Within r2SCAN+rVV10, CsRbCdCl4 [I4mm] is found to have an electrons per atom (filled shells, Cl 3p) of 5.7 and a band centre from the valence band top (filled shells, Cl 3p) of -1.06 eV.